Calculated properties

Task: estimate the r2SCAN+rVV10 result for an unsupported (111) nanosheet comprising 5 cationic layers of orthorhombic Pbcn-HfO2 (hkl in the 4.9 × 5.7 × 5.2 Å cell setting, 2 H2O/48 Å² adsorbed on each face) (remark: not checked against measurements).
Answer: interlayer separation Δz between cation planes 1 and 2 (plane 1 at the surface, two-face average) 3.040 Å and interlayer separation Δz between cation planes 2 and 3 (plane 1 at the surface, two-face average) 3.029 Å

Task: estimate the rev-vdW-DF2 result for Ru(CH3)Cl3(ads) on RuAl(100) with Al termination.
Answer: nearest surface Al distance from adsorbate Ru 2.48 Å, nearest surface Al distance from adsorbate C 2.40 Å, nearest surface Al distance from adsorbate Cl 2.25 Å, r(Ru–C) within the adsorbate 2.10 Å, r(C–H) within the adsorbate 1.11 Å and longest Ru–Cl bond in the adsorbed species 2.52 Å

Q: What does DD-RSH-CAM give for the point defect C_i in α-trisilicon tetranitride (remark: a lower state may be missing; the carriers may be the host's own; a charge may not be stable; this method missed its lab check)?
A: The q_max (stable charge states) is 4 e.

Q: What does one-shot HSE06 on r2SCAN+rVV10 orbitals and geometries give for a Pca2_1 Hf0.5Zr0.5O2 (100) slab in vacuum (6 cation layers) ((2×1) surface cell, no adsorbates, polar axis along [001], Hf and Zr on alternating planes) (remark: not checked against measurements; the k-mesh can miss a band edge)?
A: The bulk-based EA of the positively polarized surface is 2.83 eV and the E_vac − E_CBM(bulk) at the negative polar face is 3.55 eV.

Q: What does rev-vdW-DF2 on r2SCAN+rVV10 geometries give for one H2O molecule in amorphous Si36N22C28H54 (SiCN:H, [H] = 39 at.%) (site of lowest insertion energy in one supercell, nearest atom of the unperturbed glass 2.08 Å from its center, tightest contact H–H 1.69 Å) (remark: not checked against measurements; the glass is a bond-switching model; for the intact gas, which may also react with the glass)?
A: The solution energy E_sol (gas-phase reference, negative = bound) is -0.43 eV.

Task: estimate the CCSD(T)//ωB97X-D3(BJ) result for gaseous TeI2 (name: tellurium diiodide) (remark: not checked against measurements).
Answer: vertical ionisation energy (VIE) 8.12 eV, adiabatic ionisation energy 8.19 eV and adiabatic electron affinity EA_ad 2.58 eV

Task: estimate the r2SCAN ΔSCF on r2SCAN+rVV10 geometries result for an S atom (in F3S; bonded to 3 F, and to Si of the surface) of reacted SF6 (split into F3S (on Si) and 3 × F (on Si)) on adsorbate-free Si(100) with buckled Si-Si dimers in a p(2×2) arrangement (adsorbed at a surface density of 0.85 × 10¹⁴ per cm²) (remark: not checked against measurements; other products may be lower; less sure, as electrons probably drifted into a level that the hole pulls down).
Answer: sulfur 2p3/2 core-electron binding energy shift (ΔCEBE) from S bonded to 6 F in gaseous SF6 -8.63 eV and final-state contribution to the S 2p3/2 core-level shift relative to S bonded to 6 F in gas-phase SF6 -3.01 eV

Task: estimate the r²SCAN result for an O atom (bonded to 2 Ga and 1 Zn; 3.92 Å from the defect) at interstitial H (charge +1; as a hydroxyl; nearest metals Zn at 2.4 Å, Zn at 2.4 Å, Ga at 2.7 Å, In at 2.9 Å and Zn at 3.4 Å) in low-density amorphous InGaZnO4 (4.75 g/cm³) (remark: not checked against measurements; a learned potential made the glass; without the cell's charged background, about 0.2 eV higher per unit of positive charge; with the core hole its sign may differ).
Answer: O 1s binding energy shift without final-state effects, relative to the O average in the defect-free film 0.09 eV and initial-state oxygen 1s core-electron binding energy minus that of the same atom without the defect 0.07 eV

Q: What does RPBE//r2SCAN+rVV10 give for the reaction C11H19O2* + H2O → Hthd + OH* at a full inhibitor layer of 2,2,6,6-tetramethyl-3,5-heptanedione (enol) (bound by Hthd → C11H19O2* + ½ H2; 1.3 per nm²) on bare W(110) slab (in-plane cell area 1.48 nm²) (remark: r2SCAN+rVV10 missed its lab check on layers' densities and losses)?
A: The E(adsorbed products) − E(separated reactants) is 0.62 eV, the reaction energy from the separated reactants to the separated products is -0.36 eV, the net reaction energy with reactants and products at infinite separation and the surface annealed is -0.46 eV and the energy of desorption of the volatile product is -0.98 eV.

Task: estimate the RPBE on rescaled r2SCAN geometries result for a free-standing (110) nanofilm (thickness 1.17 nm) of elemental tantalum (Im-3m, cubic) (slab of 5 atomic layers, ordered O adlayer (6.5 atoms/nm²) on the top surface).
Answer: DOS(EF) normalised by the number of atoms in the conductor 1.35 states/(eV atom)

Q: What does rev-vdW-DF2 give for an ordered monolayer of the sulfonic acid C8H18O3S (R-SO3H → RSO3* + ½ H2, R = octyl) on unmodified ruthenium (0001) (4.54 molecules/nm², 2 per cell) (remark: not checked against measurements)?
A: The reaction energy per molecule relative to the uncoated surface and gas-phase molecules (negative = favorable) is -2.40 eV, the SAM formation energy per area vs the unfunctionalized surface and gas-phase precursor (favorable when negative) is -10.9 eV/nm² and the bare-substrate work function is 5.34 eV.

Task: estimate the harmonic transition-state theory on optB88-vdW//rev-vdW-DF2 result for the reaction Co(acac)* → Co* + acac* on Al/Co-terminated CoAl(110) (acac: acetylacetonate) (remark: the same calculation in rev-vdW-DF2 missed its lab check on barriers; the program warned about an electronic state; DFT didn't follow the whole path).
Answer: log10 of the forward rate constant in s⁻¹ at 200 °C 4.8, log10 of the forward rate constant in s⁻¹ at 300 °C 6.4, log10 of the forward rate constant in s⁻¹ at 400 °C 7.5 and log10 of the reverse rate constant in s⁻¹ at 300 °C, per site at unit coverages 7.5

Q: What does ωB97X-D3(BJ) give for the gas-phase reaction WF6 + Si(OCH3)(OSiH3)3 → W(OSi(OSiH3)3)F5 + CH3F (second reactant: a molecular model of a methoxy group; surface modeled: silica)?
A: The entropy of reaction at 298 K and 1 bar is -20.6 J/(mol K) and the ZPE correction to ΔH_rxn is -1.2 kJ mol⁻¹.

Q: What does rev-vdW-DF2 with HSE06 band edges give for Zr on Y's site in YAl3N4 (Cm) (an ordered alloy, with the pure elements as reservoirs) (remark: not checked against measurements)?
A: The defect formation energy with EF halfway between the VBM and CBM is -1.15 eV and the thermodynamically stable charge state at EF = E_VBM + Eg/2 is 1 e.

Task: estimate the ωB97M-V//ωB97X-D3(BJ) result for the gas-phase dissociative electron attachment e⁻ + Ge(tBu)Cl3 → Ge(tBu)Cl2 + Cl⁻ (remark: not checked against measurements).
Answer: thermochemical reaction threshold ΔE(0 K) 0.42 eV

Q: What does transition-state theory on rev-vdW-DF2//r2SCAN+rVV10 give for H2 adsorbed on amorphous SiO2 with 4.1 OH per nm², carrying the product of O-H* + MoCp2H2 → O-MoH(C5H5)2* + H2 (in-plane cell area 1.45 nm²) (remark: not checked against measurements; one patch of a glass that a learned potential made; the precursor's own reaction is doubtful; the slab has a lower form)?
A: The Arrhenius activation energy of molecular desorption at 250 °C is 0.05 eV, the log10 of the molecular desorption rate constant in s⁻¹ at 150 °C is 12.5, the log10 of the molecular desorption rate constant in s⁻¹ at 250 °C is 12.6, the log10 of the molecular desorption rate constant in s⁻¹ at 350 °C is 12.7 and the log10 of the molecular desorption rate constant in s⁻¹ at 450 °C is 12.7.